{"formula": "Ti2NbSi", "sg": "Cmcm, #63", "xc": "r²SCAN", "shear modulus of elasticity [GPa]": 77, "Young's modulus of elasticity [GPa]": 198}
{"formula": "Ag7Sn3", "sg": "P2_1/m, #11", "xc": "r2SCAN+rVV10", "bulk modulus B0 [GPa]": 89}
{"formula": "Nb6OsPt(111) surface", "sg": "Pm-3, #200", "xc": "r²SCAN", "work function Φ [eV]": 3.70}
{"formula": "ZrV2Se4", "sg": "Cm", "case": "neutral Se vacancy", "xc": "r2SCAN+rVV10", "change in net spin moment caused by a single vacancy [μB]": 0.00}
{"formula": "Ag2BeSnTe4", "sg": "I-4, #82", "case": "elements: metals", "xc": "r²SCAN", "lowest antisite pair formation energy [eV]": 0.74}
{"formula": "YMnW2O8", "sg": "P-1, #2", "xc": "r2SCAN+U", "theoretical density [g/cc]": 7.29, "energy relative to competing phases [meV/atom]": 31}
{"formula": "Bi15Sc16WO48", "sg": "R3", "xc": "HSE", "calculated bandgap [eV]": 1.94}
{"formula": "InSn2S4", "sg": "Cmmm", "xc": "r2SCAN+rVV10, with faces that a learned potential relaxed and DFT didn't", "formation energy of a 5 nm nanoparticle from MLIP-relaxed slabs (no DFT relaxation) [eV/atom]": -0.499}